DFT results

Q: What does RPBE on rescaled r2SCAN geometries give for interstitial N paired with Mn substituting for Cu in cubic Cu in No. 225 (108-site supercell, pair separation 4.05 Å, 1 common host neighbor, N coordinated by 6 Cu) (remark: not checked against measurements)?
A: The pair binding energy (positive when binding is favorable) is 0.016 eV.